Calculated properties

Q: What does DFT (PBEsol) give for Ti2V2Mn (1 1 0) [I4/mmm] (6.4 Å thick film)?
A: The workfunction is 4.71 eV.

Q: What does HSE12s give for Mg8Au3Bi2 (0 1 0) [Cmmm] (21.9 Å thick film)?
A: The workfunction is 4.47 eV.

Q: What does optB88-vdW give for TiPdZn2 (1 1 0) [F-43m] (10.8 Å thick film)?
A: The workfunction is 4.53 eV.

Q: What does r2SCAN meta-GGA give for Sr3Al2SnGe (1 0 0) [Imm2] (6.5 Å thick film)?
A: The workfunction is 3.13 eV.

Task: estimate the HSE06 hybrid DFT result for a (101)-cut slab of HfTiSi (ca. 10 Å thick, in the ordered crystal's own setting, outermost Ti sites occupied by Zr).
Answer: workfunction 3.19 eV

Q: What does r2SCAN+SOC give for Y6N5F (0 1 0) [C2/m] (5.2 Å thick film)?
A: The workfunction is 2.72 eV.

Q: What does r2SCAN meta-GGA give for the neutral V_Te defect (next to 1 Hf and 2 Ti) in a sheet of Hf2TiSe4Te2 (27-atom host supercell) (remark: doubtful)?
A: The workfunction is 4.90 eV.

Q: What does r2SCAN meta-GGA give for the (110) surface of TiPt [P4/mmm] (9.8 Å film)?
A: The workfunction is 4.30 eV.

Task: estimate the r2SCAN-L result for a (0001)-cut slab of Cu3Si (about 8 Å thick, with gold in place of the outermost copper) (remark: doubtful).
Answer: workfunction 4.88 eV

Q: What does DFT (PBEsol) give for a (100)-cut slab of Nb2Au (about 8 Å thick, with tantalum in place of the outermost niobium)?
A: The workfunction is 3.94 eV.

Q: What does HSE06 hybrid DFT give for BaPtGa2 (11-20) [R-3m] (4.3 Å thick film)?
A: The workfunction is 2.70 eV.

Q: What does HSE06 hybrid DFT give for Pd6Ge2As (10-10) [P-62m] (17.8 Å thick film)?
A: The workfunction is 4.66 eV.